Computed values

bare W(110) surface, reaction HfCl4 → HfCl3* + Cl* at a full inhibitor layer of 3-hexyne (bound by hexyne → C6H9* + ½ H2; 3.4 per nm²), less one molecule per cell,, 1.48 nm² supercell by optB88-vdW//r2SCAN+rVV10 (remark: not checked against measurements; from a constrained structure, not a true saddle; the top may be a constrained point on the way into the layer) → E_TS − E(separated reactants) -0.47 eV, TS energy on the inhibited surface relative to that on the uninhibited surface, each at its best site 1.97 eV
a-Si₃N₄ with 4.3 NH₂/nm² and 4.3 NH/nm², reaction N-H* + Hf(NO3)4 → N-Hf(NO3)3* + HNO3 at a full inhibitor layer of acetylacetone (enol) (bound by Hacac + NH2* → C5H7O2* + NH3; 3.4 per nm²), less one molecule per cell,, 1.16 nm² supercell by r2SCAN+rVV10 (remark: not checked against measurements; from a constrained structure, not a true saddle; its edge-sharing tetrahedra may be unusually reactive; one patch of a glass that a learned potential made; the slab has a lower form; the true top may be higher) → E_TS − E(separated reactants) 0.95 eV, E_a from the adsorbed state 2.67 eV, TS energy on the inhibited surface relative to that on the uninhibited surface, each at its best site 1.73 eV
amorphous Al₂O₃ surface with an OH density of 7.2 nm⁻², reaction Mo(C6H6)2 → Mo(C6H6)* + C6H6 at a full inhibitor layer of acetic acid (bound by AcOH + OH* → C2H3O2* + H2O; 5.4 per nm²), less one molecule per cell,, 1.11 nm² supercell by HSE06-D3(BJ)//r2SCAN+rVV10 (remark: not checked against measurements; a lower path may exist; a structure isn't fully relaxed; an unconfirmed saddle; one patch of a glass that a learned potential made; the reference layer relaxed to a lower form; the slab has a lower form) → E_TS − E(separated reactants) 1.02 eV, TS energy on the inhibited surface relative to that on the uninhibited surface, each at its best site 0.21 eV
amorphous SiO2 with 4.1 OH per nm², reaction O-H* + Hf(MeCp)2Me(OMe) → O-Hf(MeCp)2(OMe)* + CH4 (Hf(MeCp)2Me(OMe) = methoxo(methyl)bis(methylcyclopentadienyl)hafnium) at a full inhibitor layer of trimethoxy(propyl)silane (bound by Si(nPr)(OMe)3 + H* → SiC5H13O2* + CH4O; 2.8 per nm²), 1.45 nm² cell by r2SCAN+rVV10 (remark: not checked against measurements; a structure isn't fully relaxed; from a constrained structure, not a true saddle; one patch of a glass that a learned potential made; the slab has a lower form) → E_TS − E(separated reactants) 3.45 eV, E_a from the adsorbed state 4.14 eV, TS energy on the inhibited surface relative to that on the uninhibited surface, each at its best site 4.18 eV
bare Ru(0001) surface, reaction [C2H3O2]* + Ru(EtCp)(dmpd) → dmpd* + [C2H3O2]Ru(EtCp)* (Ru(EtCp)(dmpd) = (2,4-dimethylpentadienyl)(ethylcyclopentadienyl)ruthenium) at a full inhibitor layer of acetic acid (bound by AcOH → C2H3O2* + ½ H2; 7.6 per nm²), 1.57 nm² supercell by rev-vdW-DF2//r2SCAN+rVV10 (remark: not checked against measurements; a surface atom is drawn up, over an unknown barrier; from a constrained structure, not a true saddle; its electronic state is in doubt) → E_TS − E(separated reactants) 8.16 eV, E_a from the adsorbed state 8.56 eV